Computed values

Within GLLB-SC, Ga2TeSe4 in I4/m, #87 is found to have an effective mass of electrons of 0.27 mₑ.